First-principles data

Task: estimate the r2SCAN+rVV10//rev-vdW-DF2 result for the reaction CH3C(O)2CHC(CH3)O* → acac* + O* on Mo(110) (acac: acetylacetonate) (remark: the same calculation in rev-vdW-DF2 missed its lab check).
Answer: activation barrier from the adsorbed reactant 0.06 eV

Q: What does rev-vdW-DF2 give for the reaction N2* → 2 N* on Ru(0001) precovered with 5.9 NH per nm² (1.02 nm² cell) (remark: this method missed its lab check on clean surfaces' barriers; the barrier may be too high, as the path starts above the reactants' lowest state)?
A: The activation barrier from the adsorbed reactant is 1.95 eV, the reverse activation barrier from the separately adsorbed products is 2.68 eV, the energy of the transition state relative to the gas-phase reactant is 1.11 eV and the energy of the transition state less that on the clean surface, both relative to the gas is 0.42 eV.

Task: estimate the RPBE//rev-vdW-DF2 result for CH2NH* → CH2N* + H* on Rh(111).
Answer: activation barrier from the adsorbed reactant 1.08 eV and energy of the transition state relative to the gas-phase reactant 0.27 eV

Q: What does r2SCAN+rVV10//rev-vdW-DF2 give for dissociation of adsorbed SiH2OC(CH3)(CHC(CH3)(O)) into acac* and SiH2* on Ir(211) (acac: acetylacetonate) (remark: the same calculation in rev-vdW-DF2 missed its lab check; a pose with a barely broken bond is lower; the saddle has no imaginary mode on a rigid slab; the barrier may be too low, as DFT didn't follow the whole path)?
A: The activation barrier from the adsorbed reactant is 0.66 eV.